{"compound": "hexagonal Ga4LaCa", "space_group": "P6/mmm", "method": "vdW-DF-cx", "density [g cm⁻³]": 5.56, "decomposition energy ΔE_d (compound minus competing phases) [meV atom⁻¹]": 23, "total density of states (TDOS) at E_F [per eV per atom]": 0.48}
{"compound": "orthorhombic Al4Cu3Si4", "space_group": "Ibam", "method": "DFT-PBEsol", "net spin moment [μ_B/atom]": 0.0}
{"compound": "BaSr3Zn4Sn19", "space_group": "R3c", "method": "r2SCAN+rVV10", "net spin moment [μ_B/atom]": 0.0}
{"compound": "α-lithium aluminum oxide", "space_group": "R-3m", "method": "GW (G0W0 from r2SCAN)", "theoretical electronic band gap [eV]": 10.2}
{"compound": "tetragonal Cu8Ba3TlTe2Se6", "space_group": "P4/mmm", "system": "(1 1 1) surface plane", "method": "DFT-r2SCAN", "work function φ [eV]": 4.7}
{"compound": "hexagonal Hg4CaBa", "space_group": "P6/mmm", "system": "(10-13) surface plane", "method": "DFT-r2SCAN", "surface energy σ [J/m^2]": 0.6}
{"compound": "rhombohedral PdKSe2", "space_group": "R-3m", "method": "DFT-r2SCAN", "bulk modulus B_0 [GPa]": 29}
{"compound": "tetragonal Ta2ZrO7", "space_group": "I-4m2", "method": "DFT-HSE06", "theoretical smallest direct gap [eV]": 4.56}
{"compound": "rhombohedral Ga2Nb3Ti3", "space_group": "R32", "system": "spin-orbit: if heavy", "method": "anisotropic Eliashberg theory in r2SCAN", "T_c (anisotropic Eliashberg, r2SCAN, any SOC correction included) [K]": 20.9}
{"compound": "Ti2AlC", "space_group": "P63/mmc", "method": "DFT-r2SCAN", "r2SCAN resistivity of a square wire of width 8 nm at 300 K, including any spin-orbit correction [μΩ-cm]": 19.0, "Drude relaxation time at 300 K (r2SCAN, with any spin-orbit correction) [fs]": 24.0, "phonon-limited electrical resistivity at 77 K from the Ziman formula [μΩ-cm]": 1.14, "ω_p (r2SCAN + SOC correction, if any) [eV]": 3.48, "relative increase in electron-phonon resistivity with temperature at 300 K in r²SCAN (spin-orbit correction included, if any) [% per K]": 0.442, "resistivity along the most resistive direction divided by that along the least resistive (r²SCAN, any spin-orbit correction included)": 11.71}
{"compound": "ZrSn2Se4", "space_group": "Pbam", "method": "DFT-r2SCAN", "bulk modulus B_0 [GPa]": 14}
{"compound": "cubic Mn3MgN", "space_group": "Pm-3m", "method": "DFT-r2SCAN", "density [g cm⁻³]": 5.19, "decomposition energy ΔE_d (compound minus competing phases) [meV atom⁻¹]": 132, "energy of cohesion [eV atom⁻¹]": 3.52, "total density of states (TDOS) at E_F [per eV per atom]": 0.58}